Computed values

When Li₃Ca₂SbO₆ (C2/m) is calculated with r2SCAN0, the volume per atom is 11.4 Å³ per atom.

We ran r2SCAN on Y₃AuAl₃ (Cmcm) and found that its enthalpy of formation is -0.59 eV/atom.

We ran r2SCAN on a (0001)-oriented surface of LiSc₃Ru₂ (P-3m1) and found that its surface formation energy is 1.14 J/m².

We ran r2SCAN on LaHf₃N₄ (R-3m) and found that its theoretical band gap is 0.00 eV.

When YSc₃O₆ (P2₁/m) is calculated with MPB, on r2SCAN with the gap of HSE06, the min. wavelength for anomalous dispersion (negative β2) in a waveguide is 563 nm.

We ran r2SCAN on CuSbSe (Pmn2₁) and found that its enthalpy of formation is -0.10 eV/atom.

When Cd3BeS4 (Pmn21) (temperature: 300) is calculated with r2SCAN+rVV10, the lattice contribution to the thermal conductivity at 300 K, maximized over direction (Boltzmann equation, r2SCAN functional) is 5.67 W/m-K, the mean κ_lat at 300 K with no phonon–isotope scattering (r2SCAN phonon BTE) is 5.43 W/m-K, the 4-phonon to total scattering rate ratio for heat-carrying modes (phonon BTE, r2SCAN, 300 K) is 14.5 %, the mean free path above which phonons carry half of the heat at 300 K (Boltzmann transport, r²SCAN) is 135.8 nm, the κ_lat along the a axis at 300 K from the phonon Boltzmann equation in r2SCAN is 5.67 W/m-K and the r2SCAN lattice thermal conductivity κL in the b direction at 300 K from the phonon Boltzmann equation is 4.70 W/m-K.

We ran r2SCAN+rVV10 on 1T-LiTiSe₂ (remark: the magnetic order is undecided) and found that its total magnetic moment per atom is 0.25 μ_B/atom.

When MgFeC₂ (Amm2) is calculated with r2SCAN, the total magnetic moment per atom is 0.00 μ_B/atom.

We ran G0W0 from r2SCAN on Ca₂Ti₃O₈ (C2/m) and found that its theoretical minimum direct band gap (G0W0+SOC) is 5.15 eV and its theoretical G0W0+SOC direct–fundamental gap difference is 0.18 eV.

We ran r2SCAN on a (111)-oriented surface of ScHf₂Ga₃ (Amm2) and found that its surface formation energy is 1.62 J/m².

We ran G0W0 with spin-orbit coupling on 2H-ZnSe and found that its theoretical band gap is 2.66 eV. When it is measured, the band gap is 2.8 eV (wurtzite, 0 K, direct).

We ran rev-vdW-DF2 on PaAs₂ (P4/nmm) and found that its total magnetic moment per atom is 0.00 μ_B/atom.

We ran r2SCANh on tetragonal SrMoO₄ and found that its optical dielectric constant is 3.34, its frequency of the lowest Γ-point optical mode is 98 cm-1 and its highest zone-centre phonon wavenumber with the longitudinal-optical (LO) correction is 936 cm-1.

When antiperovskite Mn3ZnN (Pm-3m) is calculated with r2SCAN, the K0 is 131 GPa.

When Ta5Sb4 (I4/m) is calculated with r2SCAN, the width of the energy window where the principal components of Re ε differ in sign is 0.00 eV, the chroma in the L*a*b* color space is 4, the L* is 75.2, the a* (+ red, − green) is 1, the CIELAB b* is 4 and the smallest principal plasma frequency ħω_p is 2.76 eV.

We ran r2SCAN+rVV10 on RbF·H₂O (Pnma) and found that its total magnetic moment per atom is 0.00 μ_B/atom.

We ran G0W0 from r2SCAN on Zr₄TcZn₃ (Im-3m) and found that its inelastic lifetime τ of 2 eV electrons in the G0W0 approximation is 7.0 fs, its hot-electron inelastic mean free path at 2 eV calculated with G0W0 is 2.3 nm, its hot-electron inelastic mean free path at 5 eV calculated with G0W0 is 0.5 nm, its G0W0 quasiparticle lifetime of holes 2 eV below the Fermi level is 4.6 fs and its hole IMFP at 2 eV (G0W0) is 1.3 nm.

We ran r2SCAN+rVV10 on Sr₂SnBi₂ (Cmc2₁) and found that its total magnetic moment per atom is 0.00 μ_B/atom.

When LiNbO2 (P63/mmc) (temperature: 300, mass of: Nb, mass: 7.0) is calculated with Boltzmann equation in r2SCAN, with Nb's mass set to 7, the orientation-averaged phonon thermal conductivity at 300 K from the Boltzmann transport equation using r²SCAN and a modified mass for one element is 18.56 W/m-K, the lattice thermal conductivity along the most conductive direction at 300 K (BTE, r2SCAN, atomic mass of one element changed) is 24.32 W/m-K, the lattice thermal conductivity along the least conductive direction at 300 K (BTE, r2SCAN, one element's atomic mass modified) is 7.04 W/m-K, the ratio of maximum to minimum directional lattice thermal conductivity at 300 K from the Boltzmann transport equation with r2SCAN and an altered atomic mass for one element is 3.46, the isotopically pure average lattice thermal conductivity at 300 K (r2SCAN, BTE, one element's mass changed) is 19.64 W/m-K and the r²SCAN BTE mode-averaged phonon linewidth normalized by frequency at 300 K with mass substitution on one element is 1.48 %.

We ran HSE06 on ordered Ga₀.₇₅Al₀.₂₅N (Pm) and found that its theoretical band gap is 3.69 eV. Experiment gives Ga0.75Al0.25N (alloy) an optical gap of 4.2 eV (film, nanostructure, 10 K, approximate absorption edge, waveguide layer in GaN quantum dot heterostructure, photoluminescence excitation).

When a (012)-oriented surface of Nb₂NiAs (P2₁/m) (ISPIN = 1) is calculated with r2SCAN, the electron work function is 4.26 eV.

When ordered GeTe₀.₈₇₅S₀.₁₂₅ (R3m) is calculated with r2SCAN+rVV10, at 300 K with vibrations, the phonon-corrected volume V at 300 K from the r2SCAN meta-GGA is 26.88 Å³ per atom.

We ran r2SCAN on the (001) surface of Ba2Cu2S3 (C2/m) and found that its surface formation energy is 0.37 J/m².